Q: What does r2SCAN+rVV10 give for a NiBr2(0001)/GaSe(0001) [P63/mmc] junction?
A: The separation work is 0.244 J/m^2, the shortest nearest-neighbour distance across the interface is 3.92 Å and the interface dipole barrier is -0.0320 eV.

Task: estimate the r2SCAN+rVV10 result for P63/mmc Co(0001) on Pm-3m MgPd(111).
Answer: separation work 2.97 J/m^2, shortest nearest-neighbour distance across the interface 2.52 Å and Φ(Co) − Φ(MgPd) 0.379 eV